Computed values

hydroxylated (0001) slab of wurtzite ZnO (bridging OH: 5.6 nm⁻²), surface Zn atom (bonded to 3 O, and to Cl of the adsorbate; 1.4 Å below the adsorbate-free surface's top heavy atom; Zn-O 1.95 to 1.97 Å, Zn-adsorbate Cl 2.44 Å) beside intact adsorbed HfCl4, θ = 0.92 nm⁻² | HSE06 ΔSCF on r²SCAN+rVV10 geometries (remark: its lab check passed, but had no case like this; the slab has an unscreened polarization field; the slab's own field lowers the top's lines by roughly 0.2 eV against the substrate's; its calibration, in a metal, may not carry over; a bond of the surface opens) | Zn 2p3/2 binding energy (referenced to the vacuum level of the adsorbate-free surface, calibrated to one measured line) 1024.90 eV